First-principles data

When C$_{14}$H$_{12}$N$_2$O$_4$ (P$\bar{1}$) is calculated with r²SCAN+rVV10, the density of states effective mass for electrons is 6.6 m0, the effective density of states at the conduction band edge at room temperature is 4.2e+20 per cm³, the energy difference between the first and second conduction bands is 0.17 eV, the effective mass of holes is 6.6 m0, the density of states effective mass of holes is 5.7 m0 and the 300 K effective density of valence-band states N$_V$ is 3.4e+20 per cm³. When NH$_4$LiPO$_3$F (P2$_1$/c) is calculated with r²SCAN+rVV10, the density of states effective mass of holes is 18 m0, the 300 K effective density of valence-band states N$_V$ is 2e+21 per cm³ and the energy separation between the two highest valence bands is 0.00 eV. When CuZnSe$_2$ (R3m) is calculated with r²SCAN, the shortest Cu–Se distance is 2.38 Å and the shortest Zn–Se distance is 2.42 Å. We ran r²SCAN+rVV10 shifted to the HSE06 gap on Sr$_3$Ge$_2$As$_4$ (C2/c) and found that its calculated blueshift of the absorption onset from the bandgap is 0.45 eV, its lowest photon energy with direct absorption coefficient α$_{dir}$ ≥ 10 μm⁻¹ is 1.97 eV, its absorption coefficient at 589 nm from direct transitions is 17 per μm and its ideal solar cell efficiency for a 0.5 μm thick absorber with direct absorption only is 20.7 %. When TlCeGeS4 (P-1) is calculated with r²SCAN+rVV10 shifted to the HSE06 gap, the RI at 589 nm (vibration direction 44° from a) is 2.31, the RI at 589 nm (vibration direction 46° from a) is 2.33 and the principal index of refraction at λ = 589 nm with vibration direction 26° from c is 2.38. When Ba3Mg4Si4 (Immm) is calculated with r²SCAN, the solar absorptance of an opaque sample is 51 %, the T$_{lum}$ (film thickness 10 nm) is 16 %, the width of the energy range where the principal components of Re ε differ in sign is 0.00 eV and the mean interband ε″ (800–2500 nm) is 6.3. When Ba$_2$Mg$_2$As$_2$O (C2/m) is calculated with r²SCAN, the G is 33.9 GPa, the E is 83.5 GPa, the Poisson's ratio ν is 0.23, the ρ is 4.79 g/cm^3, the inverse volume compressibility is 50.8 GPa and the universal anisotropy is 0.43. When Ti3PSe3 (I4132) is calculated with r²SCAN, the electronic DOS at the Fermi energy is 0.27 per eV per atom. We ran r²SCAN on V$_4$ZnGeN$_2$ (P$\bar{6}$m2) and found that its logarithmic volume derivative of the magnetic moment is 6.32 and its inverse volume compressibility is 134 GPa. When CoV3O8 (P1) is calculated with r²SCAN+U, the average volume per atom is 21.7 Å³/atom. We ran r²SCAN on BaAg$_3$Cd$_2$ (P6/mmm) and found that its shortest Ag–Cd distance is 2.89 Å and its shortest Ba–Cd distance is 3.48 Å. We ran r²SCAN+rVV10 on Sn2Bi (Fmmm) and found that its shortest Sn–Bi distance is 3.11 Å and its shortest Sn–Sn bond length is 3.11 Å.